Computed values

Compound  System  Method  Remark  Result
model SiOCH: methylated a-SiO₂, 2.8 Si-CH₃ nm⁻², 1.4 OH nm⁻²  reaction O-H* + Ru(EtCp)(dmpd) → O-Ru(EtCp)* + Hdmpd (Ru(EtCp)(dmpd) = (2,4-dimethylpentadienyl)(ethylcyclopentadienyl)ruthenium), A = 1.45 nm², P = 10 Pa  transition-state theory on r2SCAN+rVV10  not checked against measurements; one patch of a glass that a learned potential made; the slab may have a lower form  Arrhenius activation energy of desorption of the gaseous product (250 °C) 1.75 eV; log10 of the prefactor of desorption of the gaseous product in s⁻¹ (250 °C) 19.7; log10 of the rate constant of desorption of the gaseous product in s⁻¹ (250 °C) 2.9
amorphous HfO₂ with 6.7 OH/nm²  reaction [C6H6N]* + Hf(MeCp)2Me(OMe) → Me* + [C6H6N]Hf(MeCp)2(OMe) (Hf(MeCp)2Me(OMe) = methoxo(methyl)bis(methylcyclopentadienyl)hafnium) at a full inhibitor layer of aniline (bound by aniline + OH* → C6H6N* + H2O; 4.2 per nm²), A = 1.19 nm², P = 10 Pa  transition-state theory on HSE06-D3(BJ)//r2SCAN+rVV10  not checked against measurements; one patch of a glass that a learned potential made; with estimated vibrations  Arrhenius activation energy of desorption of the gaseous product (250 °C) 1.00 eV; log10 of the rate constant of desorption of the gaseous product in s⁻¹ (250 °C) 10.8
amorphous Si3N4 with 4.3 NH2 and 4.3 NH per nm²  reaction [C5H7O2]* + TiCl4 → Cl* + [C5H7O2]TiCl3 at a full inhibitor layer of acetylacetone (enol) (bound by Hacac + NH2* → C5H7O2* + NH3; 3.4 per nm²), 1.16 nm² cell, gas at 10 Pa  transition-state theory on optB88-vdW//r2SCAN+rVV10  not checked against measurements; its edge-sharing tetrahedra may be unusually reactive; one patch of a glass that a learned potential made; the slab has a lower form; with estimated vibrations  Arrhenius activation energy of desorption of the gaseous product (250 °C) 1.10 eV; log10 of the rate constant of desorption of the gaseous product in s⁻¹ (250 °C) 8.7